Simulation summary

Compound  Space group  System  observed  Functional  Remark  Result
KMnVF6  P312  -  -  MACE-MPA-0 (machine-learned potential)  -  volume 17.5 Å³/atom
Mg$_2$Pt$_2$ZnIn  P$\bar{4}$m2  -  -  DFT-HSE06  -  volume 20.0 Å³/atom
WNbS$_4$  P$\bar{6}$m2  -  -  DFT (LDA)  -  D(E) averaged from about 0.2 eV below to about 0.2 eV above E$_F$ 0.433 states/eV per atom
ZrNbO4  R-3m  -  -  SevenNet-l3i5 (machine-learned potential)  -  Voigt–Reuss–Hill shear modulus 68.62 GPa; isotropic Young's modulus in the Voigt–Reuss–Hill (VRH) scheme 188.4 GPa; elastic modulus C$_{11}$ 330.1 GPa; elastic modulus C$_{12}$ 187.1 GPa; elastic modulus C$_{13}$ 219.4 GPa; elastic modulus C$_{33}$ 309.5 GPa
Cd$_3$PtGa$_3$Ge$_2$  P$\bar{6}$2m  at a pressure of 6 GPa  -  LAK  doubtful  D(E) averaged from about 0.2 eV below to about 0.2 eV above E$_F$ 0.324 states/eV per atom
Pt$_2$Zn$_4$GaSi  P$\bar{6}$2m  -  -  PET-MAD-S 1.6 (machine-learned potential)  -  Voigt–Reuss–Hill shear modulus 46.52 GPa; isotropic Young's modulus in the Voigt–Reuss–Hill (VRH) scheme 124.0 GPa; maximum phonon frequency at Γ (simulation cell) 375.3 cm^-1; E − E(P$\bar{6}$m2 ordering) -12.53 meV atom⁻¹; Poisson's ratio (Voigt–Reuss–Hill average) 0.333; speed of sound (longitudinal, polycrystalline) 4.277 km/s
KCN  R3m  -  -  BEEF-vdW  -  volume 21.1 Å³/atom
NbV5C4  P4/m  -  -  DFT-r2SCAN  -  lattice parameter along the a axis 5.771 Å; cell parameter along the c axis 2.941 Å; volumetric mass density 6.706 g/cm3; average nearest-neighbor distance ⟨d$_{NN}$⟩ 2.175 Å
Pr$_2$Hf$_2$O$_5$S$_2$  I4/mmm  lattice fixed to that of Pr$_2$Ti$_2$O$_5$S$_2$  -  DFT-HSE06  -  magnetization M 0.36 μB per atom
Mn3Ge  Pm-3n  on the lattice of Mo3Ge  unstrained Mn3Ge (D0_22, I4/mmm): saturation moment per atom 0.23 μB (298 K, composition Mn3.4Ge)  DFT-PBEsol  -  magnetization M 2.42 μB per atom
Al$_8$C$_2$S$_7$O  Cm  under biaxial strain of +0.75% in the (010) plane  -  DD-RSH-CAM  -  theoretical lowest direct band-gap energy E$_{dir}$ 3.566 eV
U$_2$Ta  P6/mmm  -  -  SCAN  -  theoretical band gap 0.00 eV